GaN (gallium mononitride), boron-boron pair (B<sub>Ga</sub>–B<sub>Ga</sub>), charge +1, spin 1/2, about C1 symmetry, nucleus: Ga with 4 N at 1.93 to 2.00 Å, 2.0 Å from the atom with the most spin / PBEsol on HSE06 geometries (remark: the isotropic part lacks core polarization) / isotropic hyperfine parameter a(⁶⁹Ga): -83.0 MHz / dipolar hyperfine coupling T(⁶⁹Ga) (A∥ = A<sub>iso</sub> + 2T): -1.34 MHz
gaseous Si(SiMe3)Cl2, name: dichloro(trimethylsilyl)silicon / ωB97M-V//ωB97X-D3(BJ) / IP_ad: 6.62 eV
Pt(CH<sub>2</sub>)(CH<sub>3</sub>)(CO)<sub>2</sub>* → Pt(CH<sub>3</sub>)(CO)<sub>2</sub>* + CH<sub>2</sub>* over the Si-terminated (011) facet of PtSi (b < a < c) / RPBE//rev-vdW-DF2 (remark: this method puts whole depositions too far uphill) / reaction energy at infinite separation of the adsorbed species: 0.23 eV
CH<sub>2</sub>NH* fragmentation step giving CH<sub>2</sub>* + NH* on an Pt(111) slab / harmonic transition-state theory on RPBE//rev-vdW-DF2 / log10 of the forward rate constant in s⁻¹ at 200 °C: -4.9 / log10 of the forward rate constant in s⁻¹ at 300 °C: -1.6 / log10 of the forward rate constant in s⁻¹ at 400 °C: 0.7 / log10 of the reverse rate constant in s⁻¹ at 300 °C, per site at unit coverages: -1.3 / log10 of the reactive uptake coefficient per gas-surface collision at T = 300 °C: -15.0
InGaZnO<sub>4</sub> in the amorphous phase, O atom (bonded to 1 Ga and 2 Zn; to 1 In, 1 Ga and 2 Zn without the defect; 3.02 Å from the defect) at an O vacancy (charge 0; the missing O was bonded to 1 Ga and 2 Zn; nearest metals Ga at 1.5 Å, Zn at 1.5 Å, Zn at 2.2 Å, Ga at 3.2 Å and Ga at 3.6 Å) / LAK on r2SCAN geometries (remark: such values missed their lab check; a learned potential made the glass; the sign means little, as η is near 1) / oxygen-17 quadrupolar coupling C_Q: 3.24 MHz
sulfur at a Σ5 (001) twist boundary in body-centered cubic molybdenum, interstitial impurity, 2.01 impurity atoms per nm² / r²SCAN / minimum S-Mo distance: 2.33 angstrom / Bader charge q<sub>B</sub> of the S impurity: -1.25 e / GB expansion along the plane normal, referenced to the clean GB: 0.22 angstrom
two-atom system of uncharged Ne and Ru in free space, state: lowest found, energy reference: free atoms / scalar-relativistic CCSD(T) (remark: not checked against measurements) / two-body interaction energy at 0.6 Å separation: 476.3 eV / two-body interaction energy at 0.7 Å separation: 272.9 eV / two-body interaction energy at 0.8 Å separation: 167.2 eV / two-body interaction energy at 0.9 Å separation: 106.8 eV / two-body interaction energy at 1 Å separation: 69.16 eV / two-body interaction energy at 1.1 Å separation: 44.79 eV
H<sub>2</sub>O<sub>2</sub>/Si(111):H, with each top-layer Si bonded to a single H, adsorbed without dissociation, 0.87/nm² / r2SCAN+rVV10 (remark: at best metastable, as a reacted form is lower in r2SCAN+rVV10) / net charge of the adsorbed species by Bader partitioning: -0.03 e / adsorption-induced vacuum level shift: 0.03 eV
half-Heusler MgPdSb [F-43m] / HSE06 (remark: not checked against measurements) / Sharvin conductance per unit area through the (001) plane: 0.652 ×10¹⁵ S/m² / Sharvin conductance per unit area through the (110) plane: 0.641 ×10¹⁵ S/m² / Sharvin conductance per unit area through the (111) plane: 0.674 ×10¹⁵ S/m² / ballistic conductance per area, mean over all planes: 0.657 ×10¹⁵ S/m²
lone scandium adatom on suspended monolayer graphene with a subnanometre one-ring pore (six C atoms removed) whose 6 edge atoms are each capped by one hydrogen atom / HSE06+rVV10 on r2SCAN+rVV10 geometries (remark: not checked against measurements) / out-of-plane migration barrier through the layer from the landing site: 1.24 eV
two-atom system of uncharged C and I in free space, lowest state found, V(r)/(Z_1Z_2e²/4πε_0r) / scalar-relativistic r2SCAN (remark: not checked against measurements) / ratio of the interatomic potential to the unscreened nuclear Coulomb repulsion at 0.5 Å: 0.0757 / ratio of the interatomic potential to the unscreened nuclear Coulomb repulsion at 0.6 Å: 0.0523 / ratio of the interatomic potential to the unscreened nuclear Coulomb repulsion at 0.7 Å: 0.0369 / ratio of the interatomic potential to the unscreened nuclear Coulomb repulsion at 0.8 Å: 0.0267 / ratio of the interatomic potential to the unscreened nuclear Coulomb repulsion at 0.9 Å: 0.0196 / ratio of the interatomic potential to the unscreened nuclear Coulomb repulsion at 1 Å: 0.0142
clean Si(001)-2x1, reaction H2O(g) → OH* + H* (dissociative adsorption) at neighbouring atoms of two dimers in one row (bare Ge and bare Ge), 2.36 nm² slab cell / r2SCAN+rVV10 (remark: this method missed its lab check on barriers; a state with two lone dangling bonds may have a lower, spin-polarized form) / apparent barrier referenced to separated reactants: 0.11 eV / backward reaction barrier: 1.30 eV
CoSi2 [Fm-3m], randomly placed Si vacancies, 5.8 per 100 lattice sites, or 9% of the Si sites / PBEsol / typical Co–Co nearest-neighbor distance: 3.47 angstrom / typical nearest-neighbor distance from Co to Si: 2.26 angstrom / typical Si–Si nearest-neighbor distance: 2.55 angstrom
Bi-for-Ta substitution in amorphous Ta<sub>36</sub>Si<sub>14</sub>N<sub>50</sub>, avg. over sites / r²SCAN (remark: not checked against measurements; a learned potential made the glass; the glass settled further at some sites; only 1 site gave a value) / E<sub>f</sub> of the substitutional defect relative to bulk Bi and bulk Ta: 4.61 eV
gas-phase reaction GaCl2(NHMe) → GaHCl2 + HN=CH2 / PBE0-D3(BJ) (remark: not checked against measurements) / reaction enthalpy at 298 K: 153.2 kJ mol⁻¹ / reaction entropy at a temperature of 298 K and a pressure of 1 bar: 153 J/(mol K)
Ru(0001) (clean surface), reaction Ru(EtCp)2 → C14H17Ru* + H* (by C-H scission; Ru(EtCp)2 = bis(ethylcyclopentadienyl)ruthenium) at a full inhibitor layer of acetic acid (bound by AcOH → C2H3O2* + ½ H2; 7.6 per nm²), less one molecule per cell,, surface cell area 1.57 nm², p = 10 Pa / transition-state theory on optB88-vdW//r2SCAN+rVV10 (remark: not checked against measurements; with estimated vibrations) / k<sub>B</sub> T² d ln k/dT for the reaction from the adsorbed state at 250 °C: 1.01 eV / lg(k/s⁻¹) for the reaction starting from the adsorbed state, 250 °C: 3.1 / log10 of the backward rate constant (s⁻¹) at 250 °C: 9.2 / log10 of the reaction probability at 250 °C: -8.5
a-Si<sub>3</sub>N<sub>4</sub> with 4.3 NH<sub>2</sub>/nm² and 4.3 NH/nm², reaction C6H4N3* + H2 → benzotriazole + H* at a full inhibitor layer of benzotriazole (bound by benzotriazole + NH2* → C6H4N3* + NH3; 3.4 per nm²), surface cell area 1.16 nm², p = 10 Pa / transition-state theory on ωB97M-V//r2SCAN+rVV10 (remark: r2SCAN+rVV10 missed its lab check on layers' densities and losses; its edge-sharing tetrahedra may be unusually reactive; one patch of a glass that a learned potential made; the slab has a lower form) / k<sub>B</sub> T² d ln k/dT for the reaction from the adsorbed state at 250 °C: 2.59 eV / lg(k/s⁻¹) for the reaction starting from the adsorbed state, 250 °C: -14.8 / log10 of the backward rate constant (s⁻¹) at 250 °C: -8.9 / Arrhenius activation energy for desorption of the gaseous product at 250 °C: 1.11 eV / log10[k<sub>des</sub>(product) (s⁻¹)] at 250 °C: 7.0 / log10 of the reaction probability at 250 °C: -27.0
adsorbed cyclo-CCHCH(O)CHCH on the (211) surface of iridium / rev-vdW-DF2 (remark: this method missed its lab check) / formation energy w.r.t. H<sub>2</sub>O(g) + CH<sub>4</sub>(g) + H<sub>2</sub>(g): 4.99 eV
the aqueous cleavage of the In-O bond of [In(OH)3-OSi(OH)3]⁻ (a cluster model of a silicate of In) by H2O2 (keeping its O-O bond), 3 further explicit waters, etchant at 1 mol/L, an alternative to the lowest path found, a path on which the metal first binds the new group / r2SCAN-D4/SMD//B3LYP-D4 (remark: this method missed its lab check; the metal has fewer neighbors than in many solids, so may react far more easily than its film; the metal may hold too few waters; ωB97M-V's barriers on metals are below measured ones; forms with a further bridge, which can be much lower, were left out) / activation free energy at 25 °C (largest rise from the reactants or any earlier minimum): 30.5 kJ mol⁻¹
gas-phase dissociative ionization e⁻ + GaCpCl2 → GaCpCl⁺ + Cl + 2 e⁻ / B2GP-PLYP-D3(BJ)//ωB97X-D3(BJ) (remark: not checked against measurements) / thermodynamic energy threshold E<sub>thr</sub> at 0 K: 10.63 eV
a free-standing (-201) film of 6 cation layers cut from β (C2/m) Ga2O3, indexed on a 12.2 × 3.0 × 5.8 Å cell, 2×1 cell, with 1 × (3 O replaced by 2 N) on each face per 45 Å² cell / one-shot HSE06 on r2SCAN+rVV10 orbitals and geometries (remark: not checked against measurements; the k-mesh can miss a band edge) / IP (average of both sides): 7.56 eV / depth of the conduction band minimum below the vacuum level, averaged over both faces: 4.25 eV / computed band-gap energy (counting any surface states): 3.32 eV
orthorhombic Hf<sub>0.5</sub>Zr<sub>0.5</sub>O<sub>2</sub> (Pbcn, nonpolar) doped with 12.5 cation% Al and 6.25 anion% F, stress-free, Hf<sub>14</sub>Zr<sub>14</sub>Al<sub>4</sub>O<sub>60</sub>F<sub>4</sub> SQS supercell, one configuration / HSE06 on r2SCAN+rVV10 geometries (remark: not checked against measurements) / computed band-gap energy (counting any defect levels): 5.79 eV
amorphous In-Ga-Zn oxide (In:Ga:Zn = 4:2:3), O atom (bonded to 1 In, 1 Ga and 2 Zn at 1.85 to 2.29 Å), defect-free, quenched sample 4 / r2SCAN with semicore states (remark: such values missed their lab check; a learned potential made the glass; the sign means little, as η is near 1) / oxygen-17 quadrupolar coupling C_Q: 2.06 MHz
Al(C2H5)2Cp adsorbed on Al-terminated Al3Ta(110) / detailed balance with unit sticking on r2SCAN+rVV10//rev-vdW-DF2 (remark: the same calculation in rev-vdW-DF2 missed its lab check on binding energies; some starts fell apart, so it may be short-lived) / common logarithm of the desorption rate coefficient k<sub>des</sub> in s⁻¹ at 200 °C: 9.2 / common logarithm of the desorption rate coefficient k<sub>des</sub> in s⁻¹ at 300 °C: 10.7 / common logarithm of the desorption rate coefficient k<sub>des</sub> in s⁻¹ at 400 °C: 11.7